a-HfO2/ML-WS2, O atom (bonded to 3 Hf at 2.02 to 2.20 Å; 2.2 Å from the defect's centre; 4.1 Å into the amorphous HfO2 from the interface) at an O vacancy (charge +2; 3.2 Å into the amorphous HfO2 from the interface) in a stack / PBEsol ΔSCF on HSE06+D3(BJ) geometries (remark: atoms' shifts narrowly missed their lab check; one small model of the interface) / ΔEB(O 1s) relative to the same atom in the defect-free system 0.79 eV / O 1s initial-state shift referenced to the same atom without the defect 0.88 eV / O 1s ΔBE, final-state part (with defect minus without, same atom) -0.09 eV
bare NiSi(010), in the setting Pnma, whose b is the shortest axis, O atom (bonded to C, and to Si of the surface) of intact adsorbed Cr(CO)6, coverage 0.89 per nm² / RPBE ΔSCF on r²SCAN+rVV10 geometries (remark: not checked against measurements; the thin slab distorts; the surface is metastable, as it has a lower form; at best metastable, as a reacted form is lower) / O 1s BE shift (after adding the work function of the surface without adsorbates, reference: O attached to C in Cr(CO)6 vapor) -3.85 eV
a-In-Zn-O (cation ratio In:Zn = 1:3), O atom (neighbours Zn at 1.88 Å (which has 3 O), Zn at 1.95 Å (4 O), Zn at 1.99 Å (4 O), Zn at 2.00 Å (4 O); 3.8 Å from the defect) at an O vacancy with one H 3.4 Å away (charge -1; as H on metal; the missing O was bonded to 3 In and 1 Zn; the metals nearest to the vacant site are In at 1.7 Å, Zn at 2.0 Å, Zn at 2.2 Å, Zn at 2.7 Å and Zn at 3.0 Å) / HSE06 ΔSCF on r²SCAN geometries (remark: not checked against measurements; a learned potential made the glass; it may ionize in a larger cell; metals trap two of the electrons, and in HSE06 such forms are almost never as stable as charge +1; without the cell's charged background, about 0.2 eV higher per unit of positive charge) / ΔBE(O 1s) relative to the O mean in the defect-free film 0.77 eV
unfunctionalized (0001) face of hexagonal La2O3, surface O atom (bonded to 4 La; 0.9 Å below the adsorbate-free surface's top heavy atom) beside reacted HCl (split into Cl (on La) and H (on O)), at a coverage of 0.83/nm² / r²SCAN ΔSCF on r²SCAN+rVV10 geometries (remark: its lab check passed, but had no case like this; the substrate's O line converged slowly; other products may be lower; a little less sure, as it converged slowly) / XPS chemical shift of O 1s from the substrate component -0.13 eV / final-state (screening) contribution to the O 1s binding energy shift from the substrate line 0.14 eV
β-Ga2O3(-201) capped with amorphous Al2O3, O atom (bonded to 3 Al at 1.76 to 1.84 Å; 2.4 Å from the defect's centre; 1.0 Å into the amorphous Al2O3 from the interface) at an O vacancy (charge 0; 1.9 Å into the amorphous Al2O3 from the interface) in a stack / HSE06 ΔSCF (remark: atoms' shifts narrowly missed their lab check; one small model of the interface; the glass has partly ordered; includes this model's interface dipole) / ΔBE of the O 1s level relative to the mean β-Ga2O3 line without the defect -0.46 eV
clean m-HfO2(001), O atom (in CHO2; bonded to C, and to Hf of the surface; one of 2 alike) of reacted HCOOH (split into CHO2 (on Hf) and H (on O)), at a coverage of 0.95/nm² / HSE06 ΔSCF on r²SCAN+rVV10 geometries (remark: not checked against measurements; the surface is metastable, as it has a lower form; other products may be lower) / O 1s core-electron binding energy shift (ΔCEBE) relative to O bound to C in an isolated HCOOH molecule -0.54 eV
a-In-Zn-O (cation ratio In:Zn = 1:2), O atom (of those within 4 Å) whose 1s level changes most at an O vacancy (charge +2) / HSE06 ΔSCF on r²SCAN geometries (remark: not checked against measurements; a learned potential made the glass; without the cell's charged background, about 0.2 eV higher per unit of positive charge; some sites aren't minima in HSE06; some sites include a lasting rearrangement of the glass) / mean shift in O 1s core-electron binding energy (ΔCEBE) across the 5 sites whose first coordination shell is 4 Zn, measured from the O average in the defect-free film 0.55 eV
a-Ga-Zn-O (cation ratio Ga:Zn = 1:5), O atom (of those within 4 Å) whose 1s level changes most at an O vacancy (charge 0) / LAK ΔSCF on r²SCAN geometries (remark: not checked against measurements; a learned potential made the glass; some sites include a lasting rearrangement of the glass) / mean O 1s core-level binding-energy shift over 28 sites (relative to the O mean in the defect-free film) -0.17 eV / O 1s BE shift vs. the defect-free film's O mean (lowest of 28 sites) -0.84 eV / O 1s core-level binding energy shift relative to the O average in the defect-free film (maximum over 28 sites) 0.59 eV / 1σ spread of the O 1s core-level binding-energy shift over 28 sites 0.34 eV / relative O 1s binding energy (O mean in the defect-free film set to zero), mean across the 8 sites with 1 Ga + 2 Zn coordination -0.28 eV / relative O 1s binding energy (O mean in the defect-free film set to zero), mean across the 6 sites with 1 Ga + 3 Zn coordination 0.21 eV
hydroxylated anatase TiO2(001), with 4.7 terminal OH per nm², O atom (in CH3O3S; bonded to S, and to Ti of the surface; one of 2 alike) of the adsorbed product of the step OH* + MeSO3H → O3SMe* + H2O, coverage 0.78 per nm² / r²SCAN ΔSCF on r²SCAN+rVV10 geometries (remark: not checked against measurements; the real surface's full reconstruction is left out; the product may have lower forms) / O 1s binding energy minus that of O bonded to S in gaseous CH3SO3H -0.60 eV / initial-state part of the O 1s shift (relative to O bonded to S in gaseous MeSO3H) 1.32 eV / final-state (screening) part of the O 1s shift (relative to O bonded to S in gaseous MeSO3H) -1.92 eV
amorphous multicomponent oxide with In, Ga and Zn cations in a mole ratio of 3:1:2, O atom (neighbours Ga at 1.85 Å (which has 4 O), Zn at 1.96 Å (3 O), In at 2.06 Å (5 O), Zn at 2.43 Å (6 O); 2.9 Å from the defect) at an O vacancy holding two H (charge 0; as two H on metals; the missing O was bonded to 1 In and 2 Zn; nearest metals Zn at 2.0 Å, In at 2.0 Å, Zn at 2.3 Å, In at 3.2 Å and Ga at 3.5 Å) / r²SCAN ΔSCF (remark: not checked against measurements; a learned potential made the glass) / ΔBE(O 1s) relative to the O mean in the defect-free film 0.48 eV
clean silicon (111) surface with its 2×2 adatom–rest-atom reconstruction, O atom (in ClMoO2; bonded to Mo, and to Si of the surface; one of 2 alike) of reacted MoO2Cl2 (split into ClMoO2 (on Si) and Cl (on Si)), at a coverage of 0.65/nm² / r²SCAN ΔSCF on r²SCAN+rVV10 geometries (remark: not checked against measurements; the real surface's full reconstruction is left out; other products may be lower; less sure, as electrons probably drifted into a level that the hole pulls down) / O 1s core-electron binding energy shift (ΔCEBE) relative to O bound to Mo in an isolated MoO2Cl2 molecule -2.77 eV / screening contribution to the O 1s binding energy shift with respect to O bound to Mo in gaseous MoO2Cl2 -1.91 eV
bare GaN(10-10), O atom (bonded to C, and to Ga of the surface; one of 2 alike) of intact adsorbed CO2, coverage 1.01 per nm² / r²SCAN ΔSCF on r²SCAN+rVV10 geometries (remark: not checked against measurements) / O 1s core-electron binding energy shift (ΔCEBE) relative to O bound to C in an isolated CO2 molecule -4.91 eV / initial-state term of ΔEB(O 1s) relative to O attached to C in CO2 gas -1.65 eV / screening contribution to the O 1s binding energy shift with respect to O bound to C in gaseous CO2 -3.26 eV
a-In-Zn-O (cation ratio In:Zn = 2:1), O atom (of a hydroxyl; neighbours Zn at 2.12 Å (which has 4 O), In at 2.13 Å (5 O), In at 2.25 Å (6 O); H at 1.023 Å; 1.02 Å from the defect) at interstitial H (charge +1; as a hydroxyl; nearest metals In at 2.6 Å, In at 2.7 Å, In at 2.7 Å, Zn at 2.8 Å and In at 2.9 Å) / r²SCAN ΔSCF (remark: a learned potential made the glass; includes a lasting rearrangement of the glass; without the cell's charged background, about 0.2 eV higher per unit of positive charge) / ΔBE(O 1s) relative to the O mean in the defect-free film 1.38 eV
ZrO2/SiO2 on a (001)-oriented silicon substrate, O atom (bonded to 1 H at 0.99 Å and 2 Si at 1.79 to 1.80 Å; bonded to the added H; at the Si/SiO2 interface at the channel's upper face) at interstitial H (charge +1; 1.0 Å into the amorphous SiO2 from the Si/SiO2 interface at the channel's upper face) in a stack / PBEsol ΔSCF on HSE06 geometries (remark: atoms' shifts narrowly missed their lab check; one small model of the interface) / O 1s core-level shift relative to the mean binding energy inside the defect-free amorphous SiO2 on the channel's upper face 1.59 eV / ΔEIS(O 1s) relative to the mean line in defect-free amorphous SiO2 on the channel's upper face 2.37 eV / O 1s shift, final-state (screening) part, relative to the mean line inside the defect-free amorphous SiO2 on the upper face of the channel -0.78 eV
amorphous InGaZnO4 (cooled at 3 K/ps), O atom (of those within 4 Å) whose 1s level changes most at an O vacancy (charge 0) / LAK ΔSCF on r²SCAN geometries (remark: not checked against measurements; a learned potential made the glass; some sites may ionize in a larger cell; some sites include a lasting rearrangement of the glass) / mean O 1s core-level binding-energy shift over 31 sites (relative to the O mean in the defect-free film) -0.07 eV / O 1s BE shift vs. the defect-free film's O mean (lowest of 31 sites) -0.81 eV / O 1s core-level binding energy shift relative to the O average in the defect-free film (maximum over 31 sites) 1.00 eV / 1σ spread of the O 1s core-level binding-energy shift over 31 sites 0.45 eV / relative O 1s binding energy (O mean in the defect-free film set to zero), mean across the 5 sites with 1 In + 2 Ga coordination 0.09 eV
HfO2/SiO2 on Si(001), O atom (bonded to 1 Si at 1.69 Å and 2 Hf at 2.08 to 2.31 Å; 2.5 Å from the defect's centre; 0.2 Å into the amorphous SiO2 from the SiO2/HfO2 interface nearest the channel's upper face) at an O vacancy (charge 0; 2.1 Å into the amorphous SiO2 from the SiO2/HfO2 interface nearest the channel's upper face) in a stack / HSE06 ΔSCF (remark: atoms' shifts narrowly missed their lab check; one small model of the interface) / O 1s core-level shift relative to the mean binding energy inside the defect-free amorphous SiO2 on the channel's upper face -0.47 eV
uncovered (111) face of copper, O atom (in C4CoO4; bonded to C; O-C 1.14 Å; one of 2 alike) of reacted Co2(CO)8 (split into 2 × C4CoO4 (on Cu)), at a coverage of 1.14/nm² / RPBE ΔSCF on r²SCAN+rVV10 geometries (remark: not checked against measurements; other products may be lower; a charge-transfer final state, so the main line may lie higher) / ΔEB(O 1s) + Φ(adsorbate-free surface), relative to the average over 6 O bonded to C in gaseous Co2(CO)8 -2.14 eV
a-In-Ga-O (cation ratio In:Ga = 2:1), random atom, pristine / r²SCAN ΔSCF (remark: not checked against measurements; a learned potential made the glass) / mean O 1s core-level binding-energy shift over 64 sites (relative to the O mean in the defect-free film) 0.03 eV / O 1s BE shift vs. the defect-free film's O mean (lowest of 64 sites) -0.69 eV / O 1s core-level binding energy shift relative to the O average in the defect-free film (maximum over 64 sites) 1.03 eV / 1σ spread of the O 1s core-level binding-energy shift over 64 sites 0.41 eV / relative O 1s binding energy (O mean in the defect-free film set to zero), mean across the 10 sites with 2 In + 1 Ga coordination -0.18 eV / relative O 1s binding energy (O mean in the defect-free film set to zero), mean across the 10 sites with 2 In + 2 Ga coordination 0.50 eV
a-In-Ga-O (cation ratio In:Ga = 3:1), O atom (neighbours In at 2.06 Å (which has 5 O), In at 2.14 Å (5 O), In at 2.14 Å (5 O)), non-defective cell, melt-quench realization 8 / LAK ΔSCF on r²SCAN geometries (remark: not checked against measurements; a learned potential made the glass) / ΔBE(O 1s) relative to the O mean in the defect-free film -0.35 eV
TaN(001)/a-Al2O3/TaN(001) (+4.8 O/nm²), O atom (bonded to 1 Si at 1.69 Å, 1 Al at 1.84 Å and 1 Ta at 2.23 Å; bonded to the added Si; 2.1 Å into the amorphous Al2O3 from the electrode's outer plane) at Si on Al's site (2.9 Å into the amorphous Al2O3 from the electrode's outer plane) in a stack / r²SCAN ΔSCF (remark: atoms' shifts narrowly missed their lab check; one small model of the interface; the stack has a lower, rebuilt form; the shift's zero is unsure by a few tenths of an eV) / O 1s binding energy shift with respect to the average in defect-free amorphous Al2O3 at 3–5.5 Å from the metal 0.56 eV
amorphous In-Ga-Zn oxide (In:Ga:Zn = 2:1:2), O atom (of a hydroxyl; neighbours Ga at 1.96 Å (which has 5 O), In at 2.26 Å (6 O), In at 2.26 Å (6 O); H at 1.004 Å; 1.0 Å from the defect) at interstitial H (charge +1; as a hydroxyl; nearest metals Ga at 2.5 Å, Ga at 2.5 Å, Zn at 2.6 Å, In at 2.7 Å and In at 2.7 Å) / r²SCAN ΔSCF (remark: a learned potential made the glass; includes a lasting rearrangement of the glass; without the cell's charged background, about 0.2 eV higher per unit of positive charge) / ΔBE(O 1s) relative to the O mean in the defect-free film 1.67 eV
amorphous ZrO2 on amorphous SiO2, O atom (bonded to 1 Si at 1.63 Å and 2 Zr at 2.20 to 2.26 Å; 4.5 Å from the defect's centre; 0.9 Å into the amorphous ZrO2 from the interface) at an O vacancy (charge 0; 3.1 Å into the amorphous SiO2 from the interface) in a stack / r²SCAN ΔSCF on HSE06 geometries (remark: atoms' shifts narrowly missed their lab check; one small model of the interface) / core-level shift (CLS) of O 1s from its mean binding energy inside the pristine (defect-free) amorphous ZrO2 0.82 eV
amorphous Al2O3 on amorphous InGaZnO4, O atom (bonded to 4 Al at 1.85 to 1.98 Å; 4.0 Å from the defect's centre; 1.1 Å into the amorphous Al2O3 from the interface) at an O vacancy (charge +2; 5.1 Å into the amorphous Al2O3 from the interface) in a stack / HSE06 ΔSCF (remark: atoms' shifts narrowly missed their lab check; one small model of the interface; includes a wider rearrangement of the stack; not converged with the cell's size) / core-level shift (CLS) of O 1s from its mean binding energy inside the pristine (defect-free) amorphous Al2O3 1.84 eV
a-Al2O3/ML-WSe2, O atom (bonded to 2 Al at 1.71 to 1.75 Å with an angle of 132°; 0.0 Å from the defect's centre; 1.3 Å into the amorphous Al2O3 from the interface) at an O dangling bond (backed by two Al) (charge -1; 1.3 Å into the amorphous Al2O3 from the interface) in a stack / r²SCAN ΔSCF on HSE06+D3(BJ) geometries (remark: atoms' shifts narrowly missed their lab check; one small model of the interface) / ΔEB(O 1s) relative to the same atom in the defect-free system -3.68 eV